DFT results

crystal	space group	system	method	hole mass in HSE06, in the lightest direction [mₑ]	hole mass in HSE06, in the heaviest direction [mₑ]	assured density-of-states mass of the holes in HSE06 [mₑ]	complexity factor of the holes in HSE06	assured complexity factor of the holes in HSE06	least vertical distance from the holes' band to the next, near its edge, in HSE06 [eV]
orthorhombic ordered CdSe0.5S0.5	No. 33	carriers: holes	DFT-HSE06	0.91	1.20	1.03	1.0	1.0	0.03
orthorhombic SnWO4	-	carriers: holes	DFT-HSE06	2.16	4.20	4.92	2.9	2.9	0.00
orthorhombic Sc3InS6 (scandium indium sulfide)	No. 43	carriers: holes	DFT-HSE06	0.52	2.54	0.97	1.2	1.2	0.00
orthorhombic CdAl4As4S	No. 31	carriers: holes	DFT-HSE06	0.26	12.49	0.65	1.4	1.4	0.06
triclinic Cu2ZnSnTeSe3	No. 1	carriers: holes	DFT-HSE06	0.34	0.99	0.49	1.0	1.0	0.05